DFT results

diffusion of the interstitial F along the (112)[1-10] symmetric tilt grain boundary in C11b MoSi2
functional: DFT (PBEsol)
remark: not checked against measurements; some host atoms leave their sites in the lowest form; not relaxed in its magnetic state
segregation energy relative to the same defect in bulk MoSi$_{2}$ (negative = favourable): -3.22 eV

diffusion of the pair of substitutional B and a vacancy on Si sites along the coincidence interface of tetragonal MoSi2(110) with N-terminated TiN(111), 4:9 lattice match, 0.1° rotation, strains of 0.9% and 0.6% in TiN
functional: RPBE
remark: the same calculation in r2SCAN missed its lab check; an idealized interface
segregation energy relative to the same defect in bulk MoSi$_{2}$ (negative = favourable): -2.09 eV